a single Mn adatom on Cu(111) under 1.5% of biaxial tension
functional: r²SCAN+rVV10
remark: this method missed its lab check on metal adatoms
adsorption energy from the free atom (negative if bound): -2.741 eV